We ran PBEsol on the (110) face of B2 LaHg (8.3 Å slab) and found that its surface energy is 1.07 J/m2.
We ran LDA on Cs3RbAu4 in Im-3m and found that its volume per atom is 32.6 Å³/atom.